DFT results

compound & space group & case & method & mean atomic volume [Å3/atom] \\
\hline
RuCo2NiSi8 & Pmmm & -0.75% biaxial strain in the (001) plane & r2SCAN & 13.1 \\
MgMn6Ga3As3 & P-6m2 & - & PBE & 14.6 \\